DFT results

| Formula | Space group | Case | Functional | ΔE$_f$ [eV] |
|---|---|---|---|---|
| Sr2CuFeO3S | P4/nmm | neutral Sr vacancy, site 2c at 0.25 0.25 0.41, Sr-rich | r2SCAN | 4.68 |
| orthorhombic yttrium orthoferrite | Pnma, orthorhombic | neutral V$_{\mathrm{Y}}$, Y-rich | r²SCAN+U | 12.54 |
| In$_3$AlAs$_4$ | P$\bar{4}$3m, cubic | neutral V$_{\mathrm{As}}$, As-rich | r²SCAN+rVV10 | 3.08 |
| In2Ti2O7 | C2/m | neutral In vacancy, In-rich | r2SCAN | 8.80 |